Computed values

Compound  Space group  Case  Theory  Remark  Result
PdSrH4  Immm  sheared by +4.5% between the [001] and [100] axes  r²SCAN+rVV10  -  calculated Eg^dir 2.400 eV
CrWTiC3  P3m1  -  PBEsol  -  magnetization M 0.28 μB/atom
HfS2  R-3m  uniaxial [0001] strain of +0.5%  LDA  -  cell volume per atom 21.5 Å³ per atom
GaZn2AuBa  Imm2  -  vdW-DF3-opt1  doubtful: it includes the strain energy of another functional's geometry  formation energy per atom -0.41 eV per atom
BaSb2O6  C2/m  -  evGW0@r²SCAN  -  calculated band gap 4.44 eV
MgSc2O4  R3m  -  HSE06  -  calculated band gap 4.60 eV
Ag2SrS2  I4_1/amd  uniaxial [110] strain of +1%  M11-L  -  calculated band gap 2.41 eV
Pd8Te  I4/mmm  +2% uniaxial strain along [001]  r2SCAN  without LO-TO splitting  highest-frequency Γ mode without LO–TO splitting 185 cm^-1
Be3Mg3S5Te  P3m1  -  SCAN+rVV10  -  me* 0.60 m0
CdMg3O4  Cmmm  -  MACE-MPA-0 (machine-learned potential)  -  formation energy per atom -2.35 eV per atom
Sc2C  Pnnm  -  MS-B86bl  -  formation energy per atom -0.42 eV per atom
Ni2PdSi2  P4/mbm  -  r2SCAN  -  mass per unit volume 7.817 g/cm3; average nearest-neighbor distance 2.379 angstrom; cell length a 6.540 angstrom; lattice parameter c 2.781 angstrom; ⟨dNN⟩ (Ni site, 13-fold coordination) 2.606 angstrom